- glassy InGaZnO₄, In atom (bonded to 5 O and 1 H; to 5 O without the defect; 1.87 Å from the defect) at an O vacancy holding one H (charge -1; as H on metal; the missing O was bonded to 3 In; nearest metals In at 1.9 Å, In at 2.0 Å, In at 2.2 Å, Zn at 3.0 Å and In at 3.1 Å): LAK on r²SCAN geometries (remark: such values missed their lab check, which had only other elements; a learned potential made the glass; it may ionize in a larger cell; metals trap two of the electrons, and in HSE06 such forms are almost never as stable as charge +1) ¹¹⁵In quadrupolar coupling constant C_Q -245 MHz